{"formula": "CH3N(CH3)CHCH2 surface species on a NiAl(100) slab with aluminum termination", "xc": "optB88-vdW//rev-vdW-DF2", "remark": "the same calculation in rev-vdW-DF2 missed its lab check", "adsorption energy (negative if bound) [eV]": -2.50, "formation energy (against CH4(g), NH3(g) and H2(g)) [eV]": 1.87}
{"formula": "Al/Ru-terminated RuAl(110) with adsorbed cyclo-CH2CH2CH2CH2CH2CH2", "xc": "optB88-vdW//rev-vdW-DF2", "remark": "the same calculation in rev-vdW-DF2 missed its lab check", "adsorption energy (negative if bound) [eV]": -0.83, "formation energy (against CH4(g) and H2(g)) [eV]": 3.00}
{"formula": "Pt(CH2CHCH2)2 adsorbed on a PtSi(011) slab (axes b < a < c), Si-terminated and precovered with 17.7 Pt per nm²", "case": "surface cell area 1.58 nm²", "xc": "rev-vdW-DF2", "remark": "this method missed its lab check on clean surfaces; the surface itself rearranges", "adsorption energy (negative if bound) [eV]": -3.35}
{"formula": "PF3 on Ru/Si-terminated RuSi(110) (CsCl type) with 6.2 P/nm² precoverage", "case": "surface cell area 0.97 nm²", "xc": "rev-vdW-DF2", "remark": "this method missed its lab check on clean surfaces", "adsorption energy (negative if bound) [eV]": -0.78, "change in adsorption energy from the clean surface (positive if weaker) [eV]": 0.77}
{"formula": "CH3 on O-precovered Ru(0001) (5.9 O/nm²)", "case": "surface cell area 1.02 nm²", "xc": "rev-vdW-DF2", "remark": "this method missed its lab check on clean surfaces", "adsorption energy (negative if bound) [eV]": -2.15, "change in adsorption energy from the clean surface (positive if weaker) [eV]": 0.33}
{"formula": "CO adsorbed on Si-terminated IrSi(011) (axes b < a < c) precovered with 2.5 Cl per nm²", "case": "1.57 nm² cell", "xc": "r2SCAN+rVV10//rev-vdW-DF2", "remark": "the same calculation in rev-vdW-DF2 missed its lab check on clean surfaces", "adsorption energy (negative if bound) [eV]": -1.73, "change in adsorption energy from the clean surface (positive if weaker) [eV]": -0.10}
{"formula": "ZrCl4 on the fully Si–OH terminated Si(111) surface", "case": "non-dissociative adsorption, θ = 0.87 nm⁻²", "xc": "rev-vdW-DF2//r2SCAN+rVV10", "remark": "not checked against measurements; an idealized termination; at best metastable, as a reacted form is lower in r2SCAN+rVV10", "adsorption energy (negative if bound) [eV]": -0.96}
{"formula": "CH3OH on Cl-precovered Mo(110) (5.3 Cl/nm²)", "case": "surface cell area 1.12 nm²", "xc": "optB88-vdW//rev-vdW-DF2", "remark": "the same calculation in rev-vdW-DF2 missed its lab check on clean surfaces", "adsorption energy (negative if bound) [eV]": -0.75, "change in adsorption energy from the clean surface (positive if weaker) [eV]": 0.12}
{"formula": "EtOH adsorbed on GaN(10-10), with one OH on each top Ga and one H on each top N", "case": "non-dissociative adsorption, θ = 1.01 nm⁻²", "xc": "r2SCAN+rVV10", "remark": "not checked against measurements", "adsorption energy (negative if bound) [eV]": -0.81}
{"formula": "HCOOH adsorbed on bare hexagonal La2O3(0001)", "case": "coverage 0.83 per nm², intact", "xc": "r2SCAN+rVV10", "remark": "at best metastable, as a reacted form is lower in r2SCAN+rVV10; a bond of the surface opens", "adsorption energy (negative if bound) [eV]": -1.11}
{"formula": "CO/TaC(100) adsorption system with a bare substrate", "case": "non-dissociative adsorption, θ = 0.78 nm⁻²", "xc": "r2SCAN+rVV10", "remark": "this method missed its lab check", "adsorption energy (negative if bound) [eV]": -1.27}
{"formula": "F2 adsorbed on amorphous HfO2 with 6.7 F per nm²", "case": "non-dissociative adsorption, θ = 0.84 nm⁻²", "xc": "rev-vdW-DF2//r2SCAN+rVV10", "remark": "not checked against measurements; partly dissociated, with a bond stretched by over 18%; one small patch, and a learned potential made the glass; the surface is metastable, as it has a lower form; at best metastable, as a reacted form is lower in r2SCAN+rVV10", "adsorption energy (negative if bound) [eV]": -0.55}
{"formula": "Si(CH3)3(OH) on W(110)", "xc": "rev-vdW-DF2", "remark": "this method missed its lab check", "adsorption energy (negative if bound) [eV]": -1.06, "formation energy (against CH4(g), SiH4(g), H2O(g) and H2(g)) [eV]": -1.22}
{"formula": "HI adsorbed on Si-terminated tetragonal WSi2(112) precovered with 4.8 Cl per nm²", "case": "1.24 nm² cell", "xc": "rev-vdW-DF2", "remark": "this method missed its lab check on clean surfaces", "adsorption energy (negative if bound) [eV]": -0.18}
{"formula": "CoCp2 adsorbed on bare TiN(111), ending in Ti", "case": "non-dissociative adsorption, θ = 1.08 nm⁻²", "xc": "rev-vdW-DF2", "remark": "the same calculation in r2SCAN+rVV10 missed its lab check; partly dissociated, with a bond stretched by over 18%", "adsorption energy (negative if bound) [eV]": -6.40}
{"formula": "ZrCp(NMe2)3 adsorbed on bare CoSi2(111), ending in a Si-Co-Si trilayer", "case": "non-dissociative adsorption, θ = 0.91 nm⁻²", "xc": "vdW-DF2", "remark": "not checked against measurements; partly dissociated, with a bond stretched by over 18%", "adsorption energy (negative if bound) [eV]": -0.72}
{"formula": "Si3H8 adsorbed on the Ni/Si-terminated (111) surface of NiSi precovered with 1.9 dmap per nm²", "case": "1.54 nm² cell, dmap: 1-dimethylamino-2-propoxide", "xc": "RPBE//rev-vdW-DF2", "remark": "the same calculation in rev-vdW-DF2 missed its lab check on clean surfaces; an adsorbed state may be short-lived; it may split as it lands; the layer has a lower arrangement that the search missed", "adsorption energy (negative if bound) [eV]": 0.15}
{"formula": "H2O adsorbed on Rh(211) precovered with 2.8 CH2CHCH2 per nm²", "case": "1.07 nm² cell", "xc": "r2SCAN+rVV10//rev-vdW-DF2", "remark": "the same calculation in rev-vdW-DF2 missed its lab check on clean surfaces; the slab's lower magnetic state isn't used", "adsorption energy (negative if bound) [eV]": -0.61, "change in adsorption energy from the clean surface (positive if weaker) [eV]": 0.18}
{"formula": "CH3 adsorbed on Si-terminated tetragonal MoSi2(112) precovered with 2.4 (CH3)3CN per nm²", "case": "1.65 nm² cell", "xc": "rev-vdW-DF2", "remark": "this method missed its lab check on clean surfaces", "adsorption energy (negative if bound) [eV]": -2.49}
{"formula": "MgCp2 adsorbed on 4H-SiC(0001), with one H on each top Si atom", "case": "non-dissociative adsorption, θ = 1.02 nm⁻²", "xc": "RPBE-D3//r2SCAN+rVV10", "remark": "not checked against measurements", "adsorption energy (negative if bound) [eV]": -0.33}
{"formula": "pyridine adsorbed on AlN(10-10), with one F on each top Al and one H on each top N", "case": "coverage 1.08 per nm², intact", "xc": "rev-vdW-DF2//r2SCAN+rVV10", "remark": "not checked against measurements", "adsorption energy (negative if bound) [eV]": -0.63}
{"formula": "SiH2Cl2 adsorbate on the Si termination of NbSi2(10-12) with an existing N(CH3)2 adlayer (3.9 N(CH3)2 nm⁻²)", "case": "surface cell area 1.53 nm²", "xc": "optB88-vdW//rev-vdW-DF2", "remark": "the same calculation in rev-vdW-DF2 missed its lab check on clean surfaces; an adsorbed state may be short-lived; it may split as it lands", "adsorption energy (negative if bound) [eV]": -0.48}
{"formula": "EtOH adsorbed on fluorinated wurtzite ZnO(0001), with 5.6 bridging F per nm²", "case": "coverage 0.92 per nm², intact", "xc": "ωB97M-V//r2SCAN+rVV10", "remark": "not checked against measurements; the slab has an unscreened polarization field; a bond of the surface opens", "adsorption energy (negative if bound) [eV]": -1.31}
{"formula": "Si3H8 adsorbed on Ni-terminated δ-Ni2Si(100) (axes b < a < c) precovered with 2.9 PF3 per nm²", "case": "surface cell area 1.05 nm²", "xc": "r2SCAN+rVV10//rev-vdW-DF2", "remark": "the same calculation in rev-vdW-DF2 missed its lab check on clean surfaces; the layer rearranges into a higher form than its reference, and a lower one may exist; an adsorbate has partly split; it may split as it lands", "adsorption energy (negative if bound) [eV]": -3.42, "change in adsorption energy from the clean surface (positive if weaker) [eV]": 0.52}